compound, system, functional, remark, N-H bond distance [Å], d_N-N [Å], N-Si bond distance [Å], Δz above the uppermost heavy atom of the adsorbate-free surface [Å]
α-cristobalite SiO2(101) surface with 4.9 single silanol groups per nm², "N atom (in H5N2Si; bonded to H, N and Si) of the adsorbed product of the step O-SiH3* + N2H4 → O-SiH2(NHNH2)* + H2 (earlier: SiH3(NiPr2) binds at O-H and loses NiPr2 as HNiPr2), coverage = 0.61/nm2", r²SCAN+rVV10, the product may have lower forms, 1.01, 1.43, 1.71, 2.1